Compound & Symmetry & Method & Formation energy [eV per atom] \\
\hline
ReRuSi2 & Fm-3m & PBEsol & -0.5 \\
SbS$_2$ & #227 & r²SCAN+rVV10 & -0.2 \\
TlPb$_2$InSe$_4$ & #65 & r2SCAN & -0.6 \\
BaNb$_3$O$_6$ & #189 & PBEsol & -2.7 \\
MoAs$_2$Te$_2$ & #160 & r²SCAN+rVV10 & -0.2 \\
Ca4Mn3O3(BO3)3(CO3) & P63 & r²SCAN+U & -2.7 \\
ordered HfTe$_{0.5}$Se$_{0.5}$ & #187 & r²SCAN+rVV10 & -1.1 \\
PbSb$_4$Te$_7$ & #164 & rev-vdW-DF2 & -0.2 \\